1. HfTaN (P4/nmm): r2SCAN magnetic moment per atom 0.00 μ_B/atom
2. MgRh2Si (Fm-3m): r2SCAN computed E_g 0.00 eV